Boltzmann equation in PET-MAD, on a structure that the potential relaxed and DFT didn't run on Sr₅Cu₂O₈ (strontium copper oxide) (P4/mnc, no. 128), temperature: 300 finished: orientationally averaged κ_ph at T = 300 K from the BTE with MLIP force constants = 1.00 W m⁻¹ K⁻¹, largest eigenvalue of the κ_l tensor at 300 K (MLIP + BTE) = 1.33 W m⁻¹ K⁻¹, LTC in the most thermally resistive direction at 300 K from the phonon Boltzmann equation with MLIP force constants = 0.83 W m⁻¹ K⁻¹, ratio of largest to smallest principal lattice thermal conductivity at 300 K from the phonon Boltzmann equation with a machine-learnt potential = 1.61, average isotopically pure lattice thermal conductivity at 300 K (BTE, machine-learning potential) = 1.02 W m⁻¹ K⁻¹, mean frequency-normalised phonon linewidth at 300 K from MLIP-based Boltzmann transport = 6.71 %
Boltzmann equation in PET-MAD, on a structure that the potential relaxed and DFT didn't run on CuAl₂SbTe₂ (I4̄m2, no. 119), temperature: 300 finished: orientationally averaged κ_ph at T = 300 K from the BTE with MLIP force constants = 15.00 W m⁻¹ K⁻¹, largest eigenvalue of the κ_l tensor at 300 K (MLIP + BTE) = 16.90 W m⁻¹ K⁻¹, LTC in the most thermally resistive direction at 300 K from the phonon Boltzmann equation with MLIP force constants = 11.21 W m⁻¹ K⁻¹, ratio of largest to smallest principal lattice thermal conductivity at 300 K from the phonon Boltzmann equation with a machine-learnt potential = 1.51, average isotopically pure lattice thermal conductivity at 300 K (BTE, machine-learning potential) = 15.45 W m⁻¹ K⁻¹, mean frequency-normalised phonon linewidth at 300 K from MLIP-based Boltzmann transport = 0.95 %
Boltzmann equation in PET-MAD, on a structure that the potential relaxed and DFT didn't run on kyanite (Al₂SiO₅), temperature: 300 finished: orientationally averaged κ_ph at T = 300 K from the BTE with MLIP force constants = 21.16 W m⁻¹ K⁻¹, largest eigenvalue of the κ_l tensor at 300 K (MLIP + BTE) = 23.71 W m⁻¹ K⁻¹, LTC in the most thermally resistive direction at 300 K from the phonon Boltzmann equation with MLIP force constants = 19.34 W m⁻¹ K⁻¹, ratio of largest to smallest principal lattice thermal conductivity at 300 K from the phonon Boltzmann equation with a machine-learnt potential = 1.23, average isotopically pure lattice thermal conductivity at 300 K (BTE, machine-learning potential) = 21.19 W m⁻¹ K⁻¹, mean frequency-normalised phonon linewidth at 300 K from MLIP-based Boltzmann transport = 0.81 %; vs measured: thermal conductivity 14.2 W/(m K) (kyanite, polycrystal, 298 K)
Boltzmann equation in PET-MAD, on a structure that the potential relaxed and DFT didn't run on RbCuO (Pnma), temperature: 300 finished: orientationally averaged κ_ph at T = 300 K from the BTE with MLIP force constants = 1.47 W m⁻¹ K⁻¹, largest eigenvalue of the κ_l tensor at 300 K (MLIP + BTE) = 2.77 W m⁻¹ K⁻¹, LTC in the most thermally resistive direction at 300 K from the phonon Boltzmann equation with MLIP force constants = 0.80 W m⁻¹ K⁻¹, ratio of largest to smallest principal lattice thermal conductivity at 300 K from the phonon Boltzmann equation with a machine-learnt potential = 3.45, average isotopically pure lattice thermal conductivity at 300 K (BTE, machine-learning potential) = 1.48 W m⁻¹ K⁻¹, mean frequency-normalised phonon linewidth at 300 K from MLIP-based Boltzmann transport = 5.87 %
Boltzmann equation in PET-MAD, on a structure that the potential relaxed and DFT didn't run on CsAsOF₂ (P2₁2₁2₁, no. 19), temperature: 300 finished: orientationally averaged κ_ph at T = 300 K from the BTE with MLIP force constants = 0.85 W m⁻¹ K⁻¹, largest eigenvalue of the κ_l tensor at 300 K (MLIP + BTE) = 1.12 W m⁻¹ K⁻¹, LTC in the most thermally resistive direction at 300 K from the phonon Boltzmann equation with MLIP force constants = 0.47 W m⁻¹ K⁻¹, ratio of largest to smallest principal lattice thermal conductivity at 300 K from the phonon Boltzmann equation with a machine-learnt potential = 2.36, average isotopically pure lattice thermal conductivity at 300 K (BTE, machine-learning potential) = 0.85 W m⁻¹ K⁻¹, mean frequency-normalised phonon linewidth at 300 K from MLIP-based Boltzmann transport = 6.54 %
Boltzmann equation in PET-MAD, on a structure that the potential relaxed and DFT didn't run on LiHf₄TiCo₅Sb₄Te₂ (P3m1, no. 156), temperature: 300 finished: orientationally averaged κ_ph at T = 300 K from the BTE with MLIP force constants = 3.38 W m⁻¹ K⁻¹, largest eigenvalue of the κ_l tensor at 300 K (MLIP + BTE) = 4.76 W m⁻¹ K⁻¹, LTC in the most thermally resistive direction at 300 K from the phonon Boltzmann equation with MLIP force constants = 0.63 W m⁻¹ K⁻¹, ratio of largest to smallest principal lattice thermal conductivity at 300 K from the phonon Boltzmann equation with a machine-learnt potential = 7.52, average isotopically pure lattice thermal conductivity at 300 K (BTE, machine-learning potential) = 3.42 W m⁻¹ K⁻¹, mean frequency-normalised phonon linewidth at 300 K from MLIP-based Boltzmann transport = 1.75 %
Boltzmann equation in PET-MAD, on a structure that the potential relaxed and DFT didn't run on LaHfZr₄GeNbO₁₆ (P2₁, no. 4), temperature: 300 finished: orientationally averaged κ_ph at T = 300 K from the BTE with MLIP force constants = 1.56 W m⁻¹ K⁻¹, largest eigenvalue of the κ_l tensor at 300 K (MLIP + BTE) = 1.80 W m⁻¹ K⁻¹, LTC in the most thermally resistive direction at 300 K from the phonon Boltzmann equation with MLIP force constants = 1.38 W m⁻¹ K⁻¹, ratio of largest to smallest principal lattice thermal conductivity at 300 K from the phonon Boltzmann equation with a machine-learnt potential = 1.31, average isotopically pure lattice thermal conductivity at 300 K (BTE, machine-learning potential) = 1.56 W m⁻¹ K⁻¹, mean frequency-normalised phonon linewidth at 300 K from MLIP-based Boltzmann transport = 3.14 %
Boltzmann equation in PET-MAD, on a structure that the potential relaxed and DFT didn't run on NaCoGeO₄ (P2₁/m, no. 11), temperature: 300 finished: orientationally averaged κ_ph at T = 300 K from the BTE with MLIP force constants = 14.63 W m⁻¹ K⁻¹, largest eigenvalue of the κ_l tensor at 300 K (MLIP + BTE) = 20.98 W m⁻¹ K⁻¹, LTC in the most thermally resistive direction at 300 K from the phonon Boltzmann equation with MLIP force constants = 3.73 W m⁻¹ K⁻¹, ratio of largest to smallest principal lattice thermal conductivity at 300 K from the phonon Boltzmann equation with a machine-learnt potential = 5.63, average isotopically pure lattice thermal conductivity at 300 K (BTE, machine-learning potential) = 14.90 W m⁻¹ K⁻¹, mean frequency-normalised phonon linewidth at 300 K from MLIP-based Boltzmann transport = 1.08 %
Boltzmann equation in PET-MAD, on a structure that the potential relaxed and DFT didn't run on CsRbAgTaTe4 (P-1), temperature: 300 finished: orientationally averaged κ_ph at T = 300 K from the BTE with MLIP force constants = 0.21 W m⁻¹ K⁻¹, average isotopically pure lattice thermal conductivity at 300 K (BTE, machine-learning potential) = 0.21 W m⁻¹ K⁻¹, mean frequency-normalised phonon linewidth at 300 K from MLIP-based Boltzmann transport = 7.95 %, off-diagonal fraction κ_OD/κ_L at 300 K (phonon Boltzmann transport, MLFF) = 38.19 %, 4ph share of the total scattering rate of heat-carrying phonons at 300 K (phonon BTE with an ML potential) = 16.3 %, Λ at κ_cum/κ_L = 0.5 (MLP-based phonon BTE, 300 K) = 8.2 nm
Boltzmann equation in PET-MAD, on a structure that the potential relaxed and DFT didn't run on K₃Ag₃Ba₃P₄Se₁₆ (I2₁3, no. 199), temperature: 300 finished: orientationally averaged κ_ph at T = 300 K from the BTE with MLIP force constants = 0.44 W m⁻¹ K⁻¹, largest eigenvalue of the κ_l tensor at 300 K (MLIP + BTE) = 0.44 W m⁻¹ K⁻¹, LTC in the most thermally resistive direction at 300 K from the phonon Boltzmann equation with MLIP force constants = 0.44 W m⁻¹ K⁻¹, ratio of largest to smallest principal lattice thermal conductivity at 300 K from the phonon Boltzmann equation with a machine-learnt potential = 1.00, average isotopically pure lattice thermal conductivity at 300 K (BTE, machine-learning potential) = 0.44 W m⁻¹ K⁻¹, mean frequency-normalised phonon linewidth at 300 K from MLIP-based Boltzmann transport = 6.19 %
Boltzmann equation in PET-MAD, on a structure that the potential relaxed and DFT didn't run on ZnAs₂ (zinc arsenide) (I4₁22, no. 98), temperature: 300 finished: orientationally averaged κ_ph at T = 300 K from the BTE with MLIP force constants = 4.10 W m⁻¹ K⁻¹, largest eigenvalue of the κ_l tensor at 300 K (MLIP + BTE) = 5.64 W m⁻¹ K⁻¹, LTC in the most thermally resistive direction at 300 K from the phonon Boltzmann equation with MLIP force constants = 3.33 W m⁻¹ K⁻¹, ratio of largest to smallest principal lattice thermal conductivity at 300 K from the phonon Boltzmann equation with a machine-learnt potential = 1.69, average isotopically pure lattice thermal conductivity at 300 K (BTE, machine-learning potential) = 4.14 W m⁻¹ K⁻¹, mean frequency-normalised phonon linewidth at 300 K from MLIP-based Boltzmann transport = 2.10 %
Boltzmann equation in PET-MAD, on a structure that the potential relaxed and DFT didn't run on Mg₂ZnO₃ (magnesium zinc oxide) (Immm, no. 71), temperature: 300 finished: orientationally averaged κ_ph at T = 300 K from the BTE with MLIP force constants = 14.65 W m⁻¹ K⁻¹, largest eigenvalue of the κ_l tensor at 300 K (MLIP + BTE) = 15.80 W m⁻¹ K⁻¹, LTC in the most thermally resistive direction at 300 K from the phonon Boltzmann equation with MLIP force constants = 13.81 W m⁻¹ K⁻¹, ratio of largest to smallest principal lattice thermal conductivity at 300 K from the phonon Boltzmann equation with a machine-learnt potential = 1.14, average isotopically pure lattice thermal conductivity at 300 K (BTE, machine-learning potential) = 14.99 W m⁻¹ K⁻¹, mean frequency-normalised phonon linewidth at 300 K from MLIP-based Boltzmann transport = 2.11 %
Boltzmann equation in PET-MAD, on a structure that the potential relaxed and DFT didn't run on WO₃ (tungsten oxide) (P6₃, no. 173), temperature: 300 finished: orientationally averaged κ_ph at T = 300 K from the BTE with MLIP force constants = 4.56 W m⁻¹ K⁻¹, largest eigenvalue of the κ_l tensor at 300 K (MLIP + BTE) = 7.51 W m⁻¹ K⁻¹, LTC in the most thermally resistive direction at 300 K from the phonon Boltzmann equation with MLIP force constants = 3.09 W m⁻¹ K⁻¹, ratio of largest to smallest principal lattice thermal conductivity at 300 K from the phonon Boltzmann equation with a machine-learnt potential = 2.43, average isotopically pure lattice thermal conductivity at 300 K (BTE, machine-learning potential) = 4.71 W m⁻¹ K⁻¹, mean frequency-normalised phonon linewidth at 300 K from MLIP-based Boltzmann transport = 3.21 %
Boltzmann equation in PET-MAD, on a structure that the potential relaxed and DFT didn't run on Cu₉Cd₃SnAs₃S₁₃ (R3, no. 146), temperature: 300 finished: orientationally averaged κ_ph at T = 300 K from the BTE with MLIP force constants = 0.57 W m⁻¹ K⁻¹, largest eigenvalue of the κ_l tensor at 300 K (MLIP + BTE) = 0.63 W m⁻¹ K⁻¹, LTC in the most thermally resistive direction at 300 K from the phonon Boltzmann equation with MLIP force constants = 0.54 W m⁻¹ K⁻¹, ratio of largest to smallest principal lattice thermal conductivity at 300 K from the phonon Boltzmann equation with a machine-learnt potential = 1.15, average isotopically pure lattice thermal conductivity at 300 K (BTE, machine-learning potential) = 0.57 W m⁻¹ K⁻¹, mean frequency-normalised phonon linewidth at 300 K from MLIP-based Boltzmann transport = 6.49 %
Boltzmann equation in PET-MAD, on a structure that the potential relaxed and DFT didn't run on AgInSi₂Sb₄ (I4̄2m, no. 121), temperature: 300 finished: orientationally averaged κ_ph at T = 300 K from the BTE with MLIP force constants = 3.45 W m⁻¹ K⁻¹, largest eigenvalue of the κ_l tensor at 300 K (MLIP + BTE) = 3.77 W m⁻¹ K⁻¹, LTC in the most thermally resistive direction at 300 K from the phonon Boltzmann equation with MLIP force constants = 2.83 W m⁻¹ K⁻¹, ratio of largest to smallest principal lattice thermal conductivity at 300 K from the phonon Boltzmann equation with a machine-learnt potential = 1.33, average isotopically pure lattice thermal conductivity at 300 K (BTE, machine-learning potential) = 3.50 W m⁻¹ K⁻¹, mean frequency-normalised phonon linewidth at 300 K from MLIP-based Boltzmann transport = 1.41 %
Boltzmann equation in PET-OMat, on a structure that the potential relaxed and DFT didn't run on Ba₂PrSb₂Br (P3̄m1, no. 164), temperature: 300 finished: orientationally averaged κ_ph at T = 300 K from the BTE with MLIP force constants = 1.14 W m⁻¹ K⁻¹, largest eigenvalue of the κ_l tensor at 300 K (MLIP + BTE) = 1.42 W m⁻¹ K⁻¹, LTC in the most thermally resistive direction at 300 K from the phonon Boltzmann equation with MLIP force constants = 0.60 W m⁻¹ K⁻¹, ratio of largest to smallest principal lattice thermal conductivity at 300 K from the phonon Boltzmann equation with a machine-learnt potential = 2.37, average isotopically pure lattice thermal conductivity at 300 K (BTE, machine-learning potential) = 1.15 W m⁻¹ K⁻¹, mean frequency-normalised phonon linewidth at 300 K from MLIP-based Boltzmann transport = 3.20 %